compound, space group, case, functional, remark, result
Ga2NP, P3m1, -4.5% biaxial strain in the (0001) plane, DFT (PBE), -, lattice constant a 3.392 Å; lattice constant c 6.029 Å; density 5.097 g/cm³; mean distance to the nearest neighbour 2.057 Å; shortest distance from Ga to its first shell of neighbours 1.972 Å; longest distance from Ga to its first shell of neighbours 2.378 Å
PbCd₃Se₄, #8, +2.4% isotropic strain within the (100) plane, DFT (LDA), "doubtful: the k-points may have missed a band edge, or a crossing of bands", electron effective mass 0.26 m_e
ordered CdS₀.₅Se₀.₅, #156, "ε = +1.5% along [0001], all other strain components zero", DFT (PBEsol), -, mean distance to the nearest neighbour 2.561 Å; shortest distance from Cd to its first shell of neighbours 2.536 Å; longest distance from Cd to its first shell of neighbours 2.653 Å
Ca₂AgPb, #38, constrained to the Ca₂AgSn lattice, DFT (PBEsol), -, mean distance to the nearest neighbour 3.100 Å; mean distance from the Pb site to its 9 nearest neighbours 3.169 Å
PdTa₂Se₅, -, two-dimensional crystal, DFT (r2SCAN), -, work function 5.15 eV
La₂PbSnO₆, #148, +1% isotropic strain within the (0001) plane, MACE-MPA-0+D3(BJ) (machine-learned potential), -, "energy relative to the unstrained cell 2.491 meV/atom; mean in-plane stress, positive in tension 2.435 GPa"
Fe4CoPd2Ni, R3m, -, DFT (LDA), -, magnetic moment 1.71 μB/atom
W₂TeO₉, #65, [100]–[001] shear strain: +3%, DFT (PBE), -, mean distance to the nearest neighbour 1.917 Å; shortest distance from W to its first shell of neighbours 1.915 Å; longest distance from W to its first shell of neighbours 1.920 Å